formula  case  theory  remark  minimum adsorbate–surface W–Si distance [Å]  minimum W(ads)-W(surf) bond distance [Å]
W* on F-precovered, Si-terminated tetragonal WSi2(112) (14.5 F/nm²)  surface cell area 1.24 nm²  rev-vdW-DF2  the surface itself rearranges; the layer rearranges into a lower form than its reference; an adsorbed state may be short-lived; the layer has a lower arrangement that the search missed; may include a further rebuilding of the surface  2.47  2.53